HfZr4Ga in #123 by DFT-PBEsol -> ρ_0λ along c 24.68 10⁻¹⁶ Ω m², isotropic Poisson ratio (VRH) 0.348, longitudinal wave speed c_L in a polycrystal 4.337 km/s, aggregate shear-wave velocity V_S 2.096 km/s, Debye temperature (elastic) 254.8 K
L12 PtNi3 in Pm-3m, -2% biaxial strain in the (110) plane by WC -> average DOS within approximately ±0.2 eV of the Fermi level 1.639 states/eV per atom, mean Fermi velocity ⟨v_F⟩ 2.498 10⁵ m/s, spin polarisation in the vicinity of the Fermi level -58.00 %, largest local magnetic moment (spin contribution) 0.678 μB
MgYSn2 in #123 by HSEsol -> bulk modulus K 64 GPa
In6GaAs3Sb4 in #8, under 1 GPa pressure by DFT (r2SCAN) -> cell volume per atom 30.7 Å^3/atom
SnGe2O6 in #46, lattice fixed to that of SnSi2O6 by MS0 -> theoretical lowest direct band-gap energy E_dir 3.007 eV
CaMg7O8 in #156 by DFT (r2SCAN) (remark: without LO-TO splitting) -> highest phonon wavenumber at q = 0 (without LO–TO splitting) 590 cm⁻¹
MgCuO2 in Cmme, -1.5% uniaxial strain along [010] by hybrid DFT (HSE06) -> average DOS within approximately ±0.2 eV of the Fermi level 0.132 states/eV per atom, E_strain 1.774 meV per atom, σ (uniaxial, tension positive) -4.278 GPa
dehydroxylated pyrophyllite (Al2Si4O11) in #2, +2.25% (001) biaxial strain by HSE06+D3(BJ) -> lowest zone-center optical phonon frequency (negative if imaginary) 94.60 cm⁻¹